Crystal & Space group & Case & Theory & Result \\
\hline
As$_5$P & - & 2D form, +1.5% biaxial strain in its plane & PBEsol & ⟨d$_{NN}$⟩ 2.419 angstrom; thickness t measured between outermost atomic centres 2.570 angstrom; minimum distance from As to its nearest neighbors 2.338 angstrom; longest As bond length in the first coordination shell 2.511 angstrom \\
MgBe$_3$Ge$_4$P$_8$ & C2 & -2.25% biaxial strain in the (001) plane, other dimensions held & HSE06 & ⟨d$_{NN}$⟩ 2.191 angstrom; minimum distance from P to its nearest neighbors 2.108 angstrom; longest P bond length in the first coordination shell 2.394 angstrom \\
ordered GaTe$_{0.5}$Se$_{0.5}$ & Ima2 & +3% biaxial strain in the (001) plane, other dimensions held & HSE06 & ⟨d$_{NN}$⟩ 2.722 angstrom; minimum distance from Se to its nearest neighbors 2.452 angstrom; longest Se bond length in the first coordination shell 2.452 angstrom \\
Nb2Ni2Zn3 & C2/m & +2% uniaxial strain along [010], other dimensions held & r2SCAN & ⟨d$_{NN}$⟩ 2.449 angstrom; minimum distance from Ni to its nearest neighbors 2.415 angstrom; longest Ni bond length in the first coordination shell 2.810 angstrom \\
Ag$_5$Li$_4$ & I4/mmm & on the lattice of Ag5Cu4 & r2SCAN & ⟨d$_{NN}$⟩ 2.657 angstrom; average distance from the Li site to its first coordination shell 2.711 angstrom \\
Sr$_3$In$_2$O$_6$ & I4/mmm & +1.5% biaxial strain in the (001) plane, other dimensions held & r2SCAN & ⟨d$_{NN}$⟩ 2.201 angstrom; minimum distance from O to its nearest neighbors 2.069 angstrom; longest O bond length in the first coordination shell 2.130 angstrom \\
ZnO & R3m & -3% biaxial strain in the (10-10) plane, other dimensions held & HSE06 & ⟨d$_{NN}$⟩ 1.943 angstrom; minimum distance from Zn to its nearest neighbors 1.942 angstrom; longest Zn bond length in the first coordination shell 1.952 angstrom \\
Co2FeSi & Fm-3m & +5.4% shear strain between [001] and [110] & PBEsol & ⟨d$_{NN}$⟩ 2.337 angstrom; minimum distance from Co to its nearest neighbors 2.333 angstrom; longest Co bond length in the first coordination shell 2.472 angstrom \\
PdPt$_2$AgO$_6$ & Cmmm & +2.4% biaxial strain in the (001) plane, other dimensions held & r2SCAN & ⟨d$_{NN}$⟩ 2.072 angstrom; minimum distance from Ag to its nearest neighbors 2.363 angstrom; longest Ag bond length in the first coordination shell 2.614 angstrom \\
Ti$_8$MnWCo$_2$ & C2/m & +4.5% shear strain between [100] and [010] & r2SCAN & ⟨d$_{NN}$⟩ 2.570 angstrom; minimum distance from Mn to its nearest neighbors 2.541 angstrom; longest Mn bond length in the first coordination shell 2.586 angstrom \\
SnZnSe$_2$ & - & 2D form & PBEsol & ⟨d$_{NN}$⟩ 2.547 angstrom; thickness t measured between outermost atomic centres 4.863 angstrom; cell parameter a 3.969 angstrom; average distance from the Zn site to its 4 nearest neighbors 2.472 angstrom \\
Cu$_5$Sn & R32 & +0.75% shear strain between [1-100] and [0001] & r2SCAN & ⟨d$_{NN}$⟩ 2.602 angstrom; minimum distance from Cu to its nearest neighbors 2.570 angstrom; longest Cu bond length in the first coordination shell 2.700 angstrom \\
Sc$_5$SnS$_4$ & I4/m & on the lattice of Sc5SnSe4 & r2SCAN & ⟨d$_{NN}$⟩ 2.711 angstrom; average distance from the S site to its 6 nearest neighbors 2.767 angstrom \\
MgZrAu & P$\bar{6}$2m & on the lattice of MgZrPd & PBEsol & ⟨d$_{NN}$⟩ 2.738 angstrom; average distance from the Au site to its first coordination shell 2.781 angstrom \\
In$_3$B$_2$As$_5$ & Imm2 & +3% biaxial strain in the (100) plane, other dimensions held & r2SCAN & ⟨d$_{NN}$⟩ 2.317 angstrom; minimum distance from As to its nearest neighbors 2.136 angstrom; longest As bond length in the first coordination shell 2.274 angstrom \\
Pb3CdS4 & R-3m & on the lattice of Pb3CdSe4 & PBEsol & ⟨d$_{NN}$⟩ 2.966 angstrom; average distance from the S site to its 6 nearest neighbors 2.993 angstrom \\
AgTe$_2$O$_5$ & C2/c & +1.6% biaxial strain in the (001) plane, other dimensions held & r²SCAN+D3(BJ) & ⟨d$_{NN}$⟩ 1.919 angstrom; minimum distance from O to its nearest neighbors 1.865 angstrom; longest O bond length in the first coordination shell 2.183 angstrom \\
KHBr$_2$ & I4/mcm & +1.5% shear strain between [001] and [100] & HSE06 & ⟨d$_{NN}$⟩ 2.139 angstrom; minimum distance from K to its nearest neighbors 3.464 angstrom; longest K bond length in the first coordination shell 3.505 angstrom \\
Ca4TeSF4 & Cmmm & +2.4% uniaxial strain along [010], other dimensions held & r2SCAN & ⟨d$_{NN}$⟩ 2.527 angstrom; minimum distance from Ca to its nearest neighbors 2.341 angstrom; longest Ca bond length in the first coordination shell 2.345 angstrom \\
Ca$_2$HfTi$_3$Ir$_4$ & C222 & on the lattice of Ca2HfZr3Ir4 & r2SCAN & ⟨d$_{NN}$⟩ 2.786 angstrom; average distance from the Ti site to its 4 nearest neighbors 2.642 angstrom \\
In$_2$Al$_4$N$_3$As$_3$ & P3m1 & +4.5% shear strain between [0001] and [1-100] & r2SCAN & ⟨d$_{NN}$⟩ 2.133 angstrom; minimum distance from In to its nearest neighbors 2.177 angstrom; longest In bond length in the first coordination shell 2.209 angstrom \\
KTcCl$_6$ & R$\bar{3}$m & +1.12% shear strain between [1-100] and [11-20] & r2SCAN & ⟨d$_{NN}$⟩ 2.443 angstrom; minimum distance from Cl to its nearest neighbors 2.305 angstrom; longest Cl bond length in the first coordination shell 2.305 angstrom \\
KTlCl4 & I41/a & +4.5% biaxial strain in the (100) plane, other dimensions held & HSE06 & ⟨d$_{NN}$⟩ 2.601 angstrom; minimum distance from Cl to its nearest neighbors 2.448 angstrom; longest Cl bond length in the first coordination shell 2.453 angstrom \\
Ag$_3$GeF$_7$ & R3m & +3% uniaxial strain along [11-20], other dimensions held & PBEsol & ⟨d$_{NN}$⟩ 2.058 angstrom; minimum distance from Ag to its nearest neighbors 2.420 angstrom; longest Ag bond length in the first coordination shell 2.609 angstrom \\